[DFT (PBEsol)] wurtzite ZnO:Al with 8.33% cation-site substitution and 4.17% of cation sites vacant for charge compensation, stress-free, single Zn₄₂Al₄O₄₈ special quasirandom structure, collective polarization reversal through the hexagonal-BN-like intermediate (remark: the same calculation in r2SCAN+rVV10 missed its lab check; real films switch at far lower fields): Ec,int from the path's maximum slope, forward direction = 17.4 MV/cm, Ec,int from the path's maximum slope, backward direction = 16.5 MV/cm
[r²SCAN+rVV10] polar orthorhombic (Pca21) HfO2 with Gd on 6.25% of the cation sites and compensating vacancies on 1.56% of the O sites, (111) film at +1% biaxial strain, one quasi-random Hf30Gd2O63 cell, uniform polarization reversal with the polar and spacer layers swapping roles (remark: this method missed its lab check; another path to the same state is lower; real films switch at far lower fields): Ec,int from the path's maximum slope, forward direction = 15.5 MV/cm, Ec,int from the path's maximum slope, backward direction = 13.4 MV/cm
[DFT (LDA)] Pca2₁ Hf₀.₅Zr₀.₅O₂ with 3.12% Sr on cation sites, compensated by vacancies on 1.56% of O sites, (111) film, -3% biaxial strain, Zr₁₆Hf₁₅SrO₆₃ SQS cell, homogeneous polarization switching via Pbcm with O crossing the cation planes (remark: the same calculation in r2SCAN+rVV10 missed its lab check; real films switch at far lower fields): Ec,int from the path's maximum slope, forward direction = 15.7 MV/cm, Ec,int from the path's maximum slope, backward direction = 20.1 MV/cm
[DFT (LDA)] wurtzite AlN co-doped with Sr (12.5% of cation sites) and Zr (12.5% of cation sites), stress-free, single Al₃₆Sr₆Zr₆N₄₈ special quasirandom structure, collective polarization reversal through the hexagonal-BN-like intermediate (remark: the same calculation in r2SCAN+rVV10 missed its lab check; real films switch at far lower fields): Ec,int from the path's maximum slope, forward direction = 26.2 MV/cm, Ec,int from the path's maximum slope, backward direction = 29.4 MV/cm
[DFT (LDA)] wurtzite GaN containing 8.33 at.% indium relative to total cations, biaxially strained (+2%) (0001) film, single Ga₄₄In₄N₄₈ SQS, coherent polarization reversal through the layered hexagonal phase (remark: the same calculation in r2SCAN+rVV10 missed its lab check; real films switch at far lower fields): Ec,int from the path's maximum slope, forward direction = 37.9 MV/cm, Ec,int from the path's maximum slope, backward direction = 37.9 MV/cm
[DFT (r2SCAN)] Pca2₁ Hf₀.₅Zr₀.₅O₂ with Mg on 6.25% and W on 6.25% of the cation sites, zero pressure, single Hf₁₄Zr₁₄Mg₂W₂O₆₄ SQS realization, uniform (no nucleation or domain walls) switching through the tetragonal phase (remark: the same calculation in r2SCAN+rVV10 missed its lab check; the tetragonal structure is distorted; real films switch at far lower fields): Ec,int from the path's maximum slope, forward direction = 10.1 MV/cm, Ec,int from the path's maximum slope, backward direction = 10.1 MV/cm
[DFT (r2SCAN)] Sn-doped polar orthorhombic Hf₀.₅Zr₀.₅O₂ (Pca2₁) with Sn on 6.25% of cation sites, (001) thin film, in-plane biaxial strain -2%, one Hf₁₅Zr₁₅Sn₂O₆₄ quasirandom supercell, homogeneous ferroelectric switching with the path passing through the tetragonal polymorph (remark: the same calculation in r2SCAN+rVV10 missed its lab check; real films switch at far lower fields): Ec,int from the path's maximum slope, forward direction = 14.2 MV/cm, Ec,int from the path's maximum slope, backward direction = 16.8 MV/cm
[DFT (PBEsol)] Sn-doped polar orthorhombic HfO₂ (Pca2₁) with Sn on 6.25% of cation sites, (001) thin film, in-plane biaxial strain 0%, one Hf₃₀Sn₂O₆₄ quasirandom supercell, homogeneous ferroelectric switching with the path passing through the tetragonal polymorph (remark: the same calculation in r2SCAN+rVV10 missed its lab check; real films switch at far lower fields): Ec,int from the path's maximum slope, forward direction = 19.3 MV/cm, Ec,int from the path's maximum slope, backward direction = 18.5 MV/cm
[DFT (r2SCAN)] polar o-Hf₀.₅Zr₀.₅O₂ co-doped with cation-site Sc (3.12%) and anion-site F (1.56%), stress-free, one Zr₁₆Hf₁₅ScO₆₃F SQS, homogeneous ferroelectric reversal, oxygen shifting across the cation planes via the Pbcm phase (remark: the same calculation in r2SCAN+rVV10 missed its lab check; real films switch at far lower fields): Ec,int from the path's maximum slope, forward direction = 16.0 MV/cm, Ec,int from the path's maximum slope, backward direction = 16.0 MV/cm
[r²SCAN+rVV10] Ti-doped polar orthorhombic Hf₀.₅Zr₀.₅O₂ (Pca2₁) with Ti on 12.5% of cation sites, (111) thin film, in-plane biaxial strain 0%, one Hf₁₄Zr₁₄Ti₄O₆₄ quasirandom supercell, homogeneous ferroelectric switching with the path passing through the tetragonal polymorph (remark: this method missed its lab check; the tetragonal structure is distorted; real films switch at far lower fields): Ec,int from the path's maximum slope, forward direction = 9.3 MV/cm, Ec,int from the path's maximum slope, backward direction = 12.8 MV/cm
[r²SCAN+rVV10] Pca2₁ HfO₂ with 12.5% Al on cation sites, compensated by vacancies on 3.12% of O sites, (111) film, 0% biaxial strain, Hf₂₈Al₄O₆₂ SQS cell, homogeneous polarization switching via Pbcm with O crossing the cation planes (remark: this method missed its lab check; a more distorted form of the stress-free polar phase is lower; real films switch at far lower fields): Ec,int from the path's maximum slope, forward direction = 20.0 MV/cm, Ec,int from the path's maximum slope, backward direction = 18.2 MV/cm
[DFT (r2SCAN)] polar orthorhombic (Pca21) ZrO2, (011) film at +3% biaxial strain, uniform polarization reversal through the tetragonal structure (remark: the same calculation in r2SCAN+rVV10 missed its lab check; the tetragonal structure is distorted; real films switch at far lower fields): Ec,int from the path's maximum slope, forward direction = 7.1 MV/cm, Ec,int from the path's maximum slope, backward direction = 7.5 MV/cm
[r²SCAN+rVV10] wurtzite AlN co-doped with Ca (16.7% of cation sites) and Hf (16.7% of cation sites), biaxially strained (-2%) (0001) film, single Al₃₂Ca₈Hf₈N₄₈ SQS, coherent polarization reversal through the layered hexagonal phase (remark: this method missed its lab check; real films switch at far lower fields): Ec,int from the path's maximum slope, forward direction = 36.2 MV/cm, Ec,int from the path's maximum slope, backward direction = 36.5 MV/cm
[r²SCAN+rVV10] wurtzite GaN with Be on 25% of the cation sites and Hf on 25% of the cation sites, stress-free, one quasi-random Ga24Be12Hf12N48 cell, uniform polarization reversal through the layered hexagonal structure (remark: this method missed its lab check; real films switch at far lower fields): Ec,int from the path's maximum slope, forward direction = 23.6 MV/cm, Ec,int from the path's maximum slope, backward direction = 20.3 MV/cm
[r²SCAN+rVV10] polar orthorhombic (Pca21) ZrO2 with Mg on 6.25% of the cation sites and Ta on 12.5% of the cation sites, stress-free, one quasi-random Zr26Ta4Mg2O64 cell, uniform polarization reversal through the tetragonal structure (remark: this method missed its lab check; real films switch at far lower fields): Ec,int from the path's maximum slope, forward direction = 8.4 MV/cm, Ec,int from the path's maximum slope, backward direction = 10.6 MV/cm
[DFT (LDA)] polar orthorhombic (Pca21) ZrO2 with Sr on 6.25% of the cation sites and compensating vacancies on 3.12% of the O sites, (001) film at -2% biaxial strain, one quasi-random Zr30Sr2O62 cell, uniform polarization reversal with oxygen crossing the cation planes, through Pbcm (remark: the same calculation in r2SCAN+rVV10 missed its lab check; real films switch at far lower fields): Ec,int from the path's maximum slope, forward direction = 19.0 MV/cm, Ec,int from the path's maximum slope, backward direction = 18.2 MV/cm
[DFT (PBEsol)] wurtzite AlN co-doped with Be (16.7% of cation sites) and Ge (16.7% of cation sites), stress-free, single Al₃₂Be₈Ge₈N₄₈ special quasirandom structure, collective polarization reversal through the hexagonal-BN-like intermediate (remark: the same calculation in r2SCAN+rVV10 missed its lab check; real films switch at far lower fields): Ec,int from the path's maximum slope, forward direction = 31.2 MV/cm, Ec,int from the path's maximum slope, backward direction = 31.2 MV/cm
[r²SCAN+rVV10] Pca2_1 ZrO₂:Mg with 3.12% Mg on the cation sublattice and 1.56% compensating plus 1.56% uncompensated V_O on the O sublattice, stress-free, one SQS (Zr₃₁MgO₆₂), homogeneous switching, polar layers become spacers and spacers become polar (remark: this method missed its lab check; real films switch at far lower fields): Ec,int from the path's maximum slope, forward direction = 8.7 MV/cm, Ec,int from the path's maximum slope, backward direction = 4.5 MV/cm
[r²SCAN+rVV10] polar orthorhombic (Pca21) Hf0.5Zr0.5O2 with Sc on 12.5% of the cation sites and compensating vacancies on 3.12% of the O sites, (001) film at +2% biaxial strain, one quasi-random Hf14Zr14Sc4O62 cell, uniform polarization reversal with oxygen crossing the cation planes, through Pbcm (remark: this method missed its lab check; real films switch at far lower fields): Ec,int from the path's maximum slope, forward direction = 18.5 MV/cm, Ec,int from the path's maximum slope, backward direction = 17.8 MV/cm
[DFT (LDA)] polar orthorhombic (Pca21) ZrO2 with Ba on 3.12% of the cation sites and Nb on 6.25% of the cation sites, stress-free, one quasi-random Zr29Nb2BaO64 cell, uniform polarization reversal with oxygen crossing the cation planes, through Pbcm (remark: the same calculation in r2SCAN+rVV10 missed its lab check; real films switch at far lower fields): Ec,int from the path's maximum slope, forward direction = 14.9 MV/cm, Ec,int from the path's maximum slope, backward direction = 15.1 MV/cm
[DFT (r2SCAN)] Pca2₁ HfO₂ with Si on 3.12% and Ti on 3.12% of the cation sites, stress-free, one SQS (Hf₃₀SiTiO₆₄), homogeneous switching, polar layers become spacers and spacers become polar (remark: the same calculation in r2SCAN+rVV10 missed its lab check; real films switch at far lower fields): Ec,int from the path's maximum slope, forward direction = 13.6 MV/cm, Ec,int from the path's maximum slope, backward direction = 11.3 MV/cm
[DFT (LDA)] polar orthorhombic (Pca21) HfO2 with Y on 6.25% of the cation sites and compensating vacancies on 1.56% of the O sites, (001) film at +3% biaxial strain, one quasi-random Hf30Y2O63 cell, uniform polarization reversal with oxygen crossing the cation planes, through Pbcm (remark: the same calculation in r2SCAN+rVV10 missed its lab check; real films switch at far lower fields): Ec,int from the path's maximum slope, forward direction = 16.9 MV/cm, Ec,int from the path's maximum slope, backward direction = 16.1 MV/cm
[DFT (PBEsol)] polar orthorhombic (Pca21) ZrO2 with Sc on 6.25% of the cation sites and W on 3.12% of the cation sites, stress-free, one quasi-random Zr29Sc2WO64 cell, uniform polarization reversal with oxygen crossing the cation planes, through Pbcm (remark: the same calculation in r2SCAN+rVV10 missed its lab check; real films switch at far lower fields): Ec,int from the path's maximum slope, forward direction = 14.7 MV/cm, Ec,int from the path's maximum slope, backward direction = 14.6 MV/cm
[DFT (r2SCAN)] Pca2₁ ZrO₂ with 6.25% Ga on cation sites, compensated by vacancies on 1.56% of O sites, (001) film, 0% biaxial strain, Zr₃₀Ga₂O₆₃ SQS cell, homogeneous polarization switching via Pbcm with O crossing the cation planes (remark: the same calculation in r2SCAN+rVV10 missed its lab check; real films switch at far lower fields): Ec,int from the path's maximum slope, forward direction = 15.9 MV/cm, Ec,int from the path's maximum slope, backward direction = 13.4 MV/cm
[DFT (PBEsol)] Pca2₁ ZrO₂ with Y on 3.12% and V on 3.12% of the cation sites, stress-free, one Zr₃₀YVO₆₄ SQS, homogeneous ferroelectric reversal, oxygen shifting across the cation planes via the Pbcm phase (remark: the same calculation in r2SCAN+rVV10 missed its lab check; real films switch at far lower fields): Ec,int from the path's maximum slope, forward direction = 13.1 MV/cm, Ec,int from the path's maximum slope, backward direction = 12.5 MV/cm